Compound & Case & Functional & Remark & Result \\
\hline
HfI4 adsorbed at the fluorinated (0001) face of α-Al2O3, 15.3 bridging F per square nanometre & coverage 0.73 per nm², intact & rev-vdW-DF2//r²SCAN+rVV10 & not checked against measurements & E_slab+ads − E_slab − E_ads,free -0.41 eV \\
β-Si3N4(0001) surface with 6.0 NH2/nm² and 6.0 NH/nm² & reaction N-HfCl3* + NH3 → N-HfCl2(NH2)* + HCl (co-reactant's ligand exchange; following N-H* + HfCl4 → N-HfCl3* + HCl; the grafted Hf is bonded to one N and three NH2 of the surface), 1.50 nm² cell & transition-state theory on r²SCAN+rVV10 & this method missed its lab check on barriers; the products lie above the transition state & log₁₀ of the first-order rate constant for reaction from the adsorbed state, in s⁻¹, at 300 °C -0.8; log₁₀ of the first-order rate constant for reaction from the adsorbed state, in s⁻¹, at 400 °C 1.0 \\
amorphous InGaZnO4 with a low mass density of 5.53 g cm⁻³ & In atom (bonded to 5 O; 3.53 Å from the defect) at interstitial H (charge -1; as H on metal; nearest metals Ga at 1.6 Å, Zn at 1.7 Å, Ga at 3.1 Å, Ga at 3.1 Å and Ga at 3.1 Å) & DFT-r2SCAN & such values missed their lab check, which had only other elements; a learned potential made the glass; usually not the lowest form at this charge & nuclear quadrupole interaction constant C_Q(¹¹⁵In) 164 MHz; EFG tensor asymmetry 0.53 \\
SiOCH, modeled as methylated amorphous SiO2 with 2.8 Si-CH3 and 1.4 OH per nm² & reaction OH* + Si(OH)(OtBu)3 → C12H27O4Si* + H2O (Si(OH)(OtBu)3 = tris(tert-butoxy)(hydroxy)silane), 1.45 nm² cell, gas at 10 Pa & transition-state theory on HSE06-D3(BJ)//r²SCAN+rVV10 & r2SCAN+rVV10 missed its lab check on sticking probabilities; one patch of a glass that a learned potential made; the slab may have a lower form; with estimated vibrations & base-10 logarithm of the per-site net rate in s⁻¹ at 150 °C, assuming no competing reactions -8.5; base-10 logarithm of the per-site net rate in s⁻¹ at 250 °C, assuming no competing reactions -7.7; base-10 logarithm of the per-site net rate in s⁻¹ at 350 °C, assuming no competing reactions -7.1; base-10 logarithm of the per-site net rate in s⁻¹ at 450 °C, assuming no competing reactions -6.7 \\